Simulation summary

- tetragonal NbFe2Pt3 (P4/mmm, tetragonal): r2SCAN interband part of Im ε(ω) at a photon energy of 3 eV 18, interband part of Im ε(ω) at a photon energy of 5 eV 8.2
- hexagonal Pt2GaSi2 (P63/mmc, hexagonal): r2SCAN ⟨q_Bader⟩(Pt) -1.73 e, ⟨q_Bader⟩(Ga) 0.71 e, ⟨q_Bader⟩(Si) 1.38 e
- TiTa2O6 (C2/m): r²SCAN+U elastic constant C46 20.5 GPa
- rhombohedral K2TlLaBr6 (R3, rhombohedral): r²SCAN+rVV10 average volume of potassium atoms by Bader partitioning 22.2 Å³, average volume of thallium atoms by Bader partitioning 33.0 Å³, average volume of lanthanum atoms by Bader partitioning 22.0 Å³, average volume of bromine atoms by Bader partitioning 44.7 Å³